Calculated properties

- Gd₂O₂(SO₄) (C2/c): DFT (r2SCAN) energy above hull (E_hull) 0.0 meV/atom, cohesive energy of the solid 6.02 eV per atom, density 6.68 g/cc
- potassium barium niobium oxide (KBa₃NbO₆) (R3̄c): DFT (r2SCAN) V/N 17.4 Å^3/atom
- intermetallic IrCuSn₄ (I4/mcm): DFT (r2SCAN) mean imaginary part of the interband dielectric function from 800 to 2500 nm 36
- C11H16N2O2SiW (P-1): r²SCAN+rVV10 average net Bader charge per N atom -0.46 e, average net Bader charge per H atom 0.06 e, average net Bader charge per W atom 1.70 e, average net Bader charge per Si atom 2.92 e, average net Bader charge per C atom -0.20 e, average net Bader charge per O atom -1.22 e